DFT results

Compound & Symmetry & Theory & Result \\
\hline
MgNi$_{2}$Zn$_{3}$ & P6/mmm, hexagonal & rev-vdW-DF2 & electronic density of states near the Fermi level (within about 0.2 eV) 0.431 states/eV per atom \\
Ge$_{2}$LaNi$_{2}$Ti & P$\bar{3}$m1, trigonal & PBEsol & electronic density of states near the Fermi level (within about 0.2 eV) 0.644 states/eV per atom; Voigt–Reuss–Hill shear modulus 64.43 GPa; Young's modulus E in the Hill approximation 164.8 GPa; c$_{11}$ 243.3 GPa; c$_{12}$ 95.27 GPa; c$_{13}$ 71.44 GPa \\